Calculated properties

[HSE06] quartz (O2Si) [P3_221], pair made of an oxygen monovacancy and a substitutional carbon impurity at the silicon site, net spin 0 μB at charge 0 and 1 μB at charge -1, in a metastable form at charge -1 (remark: such values missed their lab check): lattice relaxation energy in charge state 0, starting from the relaxed structure of charge state -1 = 2.07 eV, Huang–Rhys factor in charge state 0, starting from the geometry of charge state -1 = 72, effective vibrational energy ħΩ of the charge 0 state along the 0/-1 configuration coordinate = 25 meV, effective vibrational energy ħΩ of the charge -1 state along the 0/-1 configuration coordinate = 26 meV, emission linewidth at 0 K for hole capture by the -1 charge state = 0.64 eV
[PBEsol ΔSCF on r²SCAN+rVV10 geometries] hydroxylated monoclinic HfO2 (-111) facet with 2.3 terminal OH and 2.3 μ-OH groups per nm², C atom (bonded to 2 H and 2 C; one of 2 alike) of intact adsorbed BuSH, coverage 0.76 per nm² (remark: not checked against measurements): core-level C 1s binding-energy shift (relative to C bonded to 2 H and 2 C in gaseous BuSH, the lower in binding energy of 2 such) = -0.85 eV